crystal & space group & system & method & remark & CTL (0/-1) referenced to the valence band edge, cell volume changed hydrostatically by -1.5% [eV] & CTL (0/-1) referenced to the valence band edge, cell volume changed hydrostatically by +1.5% [eV] & Ev-referenced 0/-1 charge-state transition energy at +2% biaxial strain in the (001) plane, most favourable orientation [eV] & Fermi level above EV at which the stable charge state changes between 0 and -1, for the lowest-energy defect orientation at -1% strain under uniaxial stress along [110] [eV] & Fermi level above EV at which the stable charge state changes between 0 and -1, for the lowest-energy defect orientation at +1% strain under uniaxial stress along [110] [eV] \\
\hline
zinc-blende gallium phosphide & F-43m, no. 216 & Si substitutional on Ga next to a Ga vacancy, lowest-energy configuration for each charge state & HSE06 & the spin is unsure; not checked against measurements & 0.567 & 0.608 & 0.521 & 0.510 & 0.577 \\